{"formula": "Ba2SrTeO6", "sg": "C2/m, monoclinic", "xc": "r2SCAN", "ε(0)": 16.2}
{"formula": "PbZr3Si4O16", "sg": "P-4m2", "xc": "r²SCAN+rVV10", "ε(0)": 12.2}